Computed values

formula & space group & method & speed of sound (shear waves, polycrystal) [km s⁻¹] & Debye characteristic temperature from elastic data [K] \\
\hline
Hg3Cd2SSeTe3 & Cm, monoclinic & SevenNet-0 (machine-learned potential) & 1.179 & 123.2 \\
CsYIn2I4Br2 & P1 & MACE-MPA-0 (machine-learned potential) & 0.776 & 70.76 \\
triclinic SnPbAgLiS$_{2}$Se$_{2}$ & P1 & SevenNet-0 (machine-learned potential) & 1.238 & 138.5 \\
orthorhombic TaSn$_{2}$ScO$_{6}$ & Amm2 & r2SCAN meta-GGA & 2.482 & 344.6 \\